Formula & Space group & System & Theory & Remark & Surface energy [J/m²] \\
\hline
PdPtGeSi & Pmn2$_{1}$, no. 31 & (100)-oriented surface, 3.6 Å thick film & LDA & doubtful: it includes the strain energy of another functional's geometry & 1.31 \\